DFT results

- hexagonal lanthanum rhodium phosphide (LaRhP) (P-6m2, no. 187): PET-OMAD-S (machine-learned potential) c44 33.85 GPa, Hill-averaged Poisson ratio 0.402, longitudinal acoustic velocity (polycrystalline average) 4.356 km/s, speed of sound (shear waves, polycrystal) 1.761 km/s, Debye temperature Θ_D from the average sound velocity 218.8 K
- tetragonal Lu4CNO2 (I4/mmm, no. 139): MACE-MPA-0 (machine-learned potential) c44 101.7 GPa, Hill-averaged Poisson ratio 0.216, longitudinal acoustic velocity (polycrystalline average) 5.051 km/s, speed of sound (shear waves, polycrystal) 3.040 km/s, Debye temperature Θ_D from the average sound velocity 419.7 K
- rhombohedral magnesium gallium hafnium oxide (MgGa2HfO6) (R3, no. 146): MACE-MPA-0 (machine-learned potential) c44 61.76 GPa, Hill-averaged Poisson ratio 0.307, longitudinal acoustic velocity (polycrystalline average) 6.131 km/s, speed of sound (shear waves, polycrystal) 3.237 km/s, Debye temperature Θ_D from the average sound velocity 486.7 K
- MgTi2Cr (P4/mmm): SevenNet-0 (machine-learned potential) c44 39.00 GPa, Hill-averaged Poisson ratio 0.340, longitudinal acoustic velocity (polycrystalline average) 6.385 km/s, speed of sound (shear waves, polycrystal) 3.146 km/s, Debye temperature Θ_D from the average sound velocity 408.6 K
- tetragonal scandium iridium silicide (ScIrSi3) (I4mm, no. 107): PET-OMat-S (machine-learned potential) c44 38.72 GPa, Hill-averaged Poisson ratio 0.383, longitudinal acoustic velocity (polycrystalline average) 5.144 km/s, speed of sound (shear waves, polycrystal) 2.243 km/s, Debye temperature Θ_D from the average sound velocity 296.6 K
- tetragonal rubidium potassium calcium phosphide (RbKCa2P2) (P4mm, no. 99): PET-OMat-S (machine-learned potential) c44 5.06 GPa, Hill-averaged Poisson ratio 0.307, longitudinal acoustic velocity (polycrystalline average) 4.043 km/s, speed of sound (shear waves, polycrystal) 2.133 km/s, Debye temperature Θ_D from the average sound velocity 222.3 K
- Cu2TlAlS4 (I-42m): PBEsol c44 38.09 GPa, Hill-averaged Poisson ratio 0.339, longitudinal acoustic velocity (polycrystalline average) 4.729 km/s, speed of sound (shear waves, polycrystal) 2.335 km/s, Debye temperature Θ_D from the average sound velocity 288.6 K
- rhombohedral Ga7P2As3Sb2 (R3m, no. 160): PET-MAD-S 1.6 (machine-learned potential) c44 35.34 GPa, Hill-averaged Poisson ratio 0.240, Vickers hardness (empirical model) 5.888 GPa, longitudinal acoustic velocity (polycrystalline average) 4.732 km/s, speed of sound (shear waves, polycrystal) 2.767 km/s, Debye temperature Θ_D from the average sound velocity 317.9 K
- tetragonal W-Ru-In compound WRu2In (P4/mmm, no. 123): PET-OMat-S (machine-learned potential) c44 85.54 GPa, Hill-averaged Poisson ratio 0.344, longitudinal acoustic velocity (polycrystalline average) 4.510 km/s, speed of sound (shear waves, polycrystal) 2.197 km/s, Debye temperature Θ_D from the average sound velocity 291.0 K
- V2GaC (R-3m): PET-MAD-S 1.6 (machine-learned potential) c44 104.3 GPa, Hill-averaged Poisson ratio 0.219, longitudinal acoustic velocity (polycrystalline average) 6.689 km/s, speed of sound (shear waves, polycrystal) 4.013 km/s, Debye temperature Θ_D from the average sound velocity 579.4 K
- hexagonal Na2Be2PAs (P-6m2, no. 187): PET-OMat-S (machine-learned potential) c44 18.76 GPa, Hill-averaged Poisson ratio 0.204, longitudinal acoustic velocity (polycrystalline average) 6.071 km/s, speed of sound (shear waves, polycrystal) 3.704 km/s, Debye temperature Θ_D from the average sound velocity 463.1 K
- trigonal La-Ag-In compound La2AgIn3 (P3m1, no. 156): PET-OMAD-S (machine-learned potential) c44 36.39 GPa, Hill-averaged Poisson ratio 0.281, longitudinal acoustic velocity (polycrystalline average) 3.525 km/s, speed of sound (shear waves, polycrystal) 1.946 km/s, Debye temperature Θ_D from the average sound velocity 216.6 K
- tetragonal nickel antimonide (Ni3Sb) (I4/mmm, no. 139): PET-OMat-S (machine-learned potential) c44 60.54 GPa, Hill-averaged Poisson ratio 0.377, longitudinal acoustic velocity (polycrystalline average) 4.829 km/s, speed of sound (shear waves, polycrystal) 2.147 km/s, Debye temperature Θ_D from the average sound velocity 307.7 K
- LiMgIrSn (F-43m): LDA c44 84.93 GPa, Hill-averaged Poisson ratio 0.310, longitudinal acoustic velocity (polycrystalline average) 4.544 km/s, speed of sound (shear waves, polycrystal) 2.384 km/s, Debye temperature Θ_D from the average sound velocity 318.1 K
- trigonal scandium silver selenide (ScAgSe2) (P-3m1, no. 164): PET-OMAD-S (machine-learned potential) c44 14.47 GPa, Hill-averaged Poisson ratio 0.362, longitudinal acoustic velocity (polycrystalline average) 4.005 km/s, speed of sound (shear waves, polycrystal) 1.861 km/s, Debye temperature Θ_D from the average sound velocity 226.9 K
- RbZnAs (P63/mmc): PET-OMat-S (machine-learned potential) c44 12.15 GPa, Hill-averaged Poisson ratio 0.206, longitudinal acoustic velocity (polycrystalline average) 3.632 km/s, speed of sound (shear waves, polycrystal) 2.211 km/s, Debye temperature Θ_D from the average sound velocity 235.2 K
- rhombohedral RbMgP3O6 (R3, no. 146): MACE-MPA-0 (machine-learned potential) c44 15.97 GPa, Hill-averaged Poisson ratio 0.341, longitudinal acoustic velocity (polycrystalline average) 3.965 km/s, speed of sound (shear waves, polycrystal) 1.949 km/s, Debye temperature Θ_D from the average sound velocity 252.6 K
- CaLaAuCu (F-43m): PBEsol c44 26.39 GPa, orientationally averaged unscreened plasma frequency 4.483 eV, (ρλ)_avg over directions 12.52 10⁻¹⁶ Ω m², Hill-averaged Poisson ratio 0.328, longitudinal acoustic velocity (polycrystalline average) 3.484 km/s, speed of sound (shear waves, polycrystal) 1.761 km/s
- tetragonal ordered HgSe0.125Te0.875 (P-42m, no. 111): Stillinger-Weber (force field) c44 18.03 GPa, Hill-averaged Poisson ratio 0.346, longitudinal acoustic velocity (polycrystalline average) 2.789 km/s, speed of sound (shear waves, polycrystal) 1.351 km/s, Debye temperature Θ_D from the average sound velocity 141.0 K
- rhombohedral Sr-Mg-Ag-Zn compound SrMgAgZn (R3m, no. 160): MACE-MPA-0 (machine-learned potential) c44 14.24 GPa, Hill-averaged Poisson ratio 0.261, longitudinal acoustic velocity (polycrystalline average) 3.299 km/s, speed of sound (shear waves, polycrystal) 1.876 km/s, Debye temperature Θ_D from the average sound velocity 208.0 K
- cubic nickel aluminum phosphide (NiAlP) (F-43m, no. 216): AM05 c44 79.28 GPa, orientationally averaged unscreened plasma frequency 3.156 eV, (ρλ)_avg over directions 28.14 10⁻¹⁶ Ω m², Hill-averaged Poisson ratio 0.345, longitudinal acoustic velocity (polycrystalline average) 6.685 km/s, speed of sound (shear waves, polycrystal) 3.250 km/s
- tetragonal K2CaGeO4 (I-4, no. 82): SevenNet-l3i5 (machine-learned potential) c44 23.79 GPa, Hill-averaged Poisson ratio 0.345, longitudinal acoustic velocity (polycrystalline average) 4.631 km/s, speed of sound (shear waves, polycrystal) 2.253 km/s, Debye temperature Θ_D from the average sound velocity 285.6 K
- tetragonal ordered InAs0.2Sb0.8 (I-4, no. 82): SevenNet-0 (machine-learned potential) c44 14.79 GPa, Hill-averaged Poisson ratio 0.351, Vickers hardness (empirical model) 1.906 GPa, longitudinal acoustic velocity (polycrystalline average) 3.194 km/s, speed of sound (shear waves, polycrystal) 1.531 km/s, Debye temperature Θ_D from the average sound velocity 156.6 K
- tetragonal La-Y-Au-In compound La5YAu4In2 (I4mm, no. 107): PET-OMat-S (machine-learned potential) c44 18.20 GPa, Hill-averaged Poisson ratio 0.351, longitudinal acoustic velocity (polycrystalline average) 3.099 km/s, speed of sound (shear waves, polycrystal) 1.484 km/s, Debye temperature Θ_D from the average sound velocity 164.2 K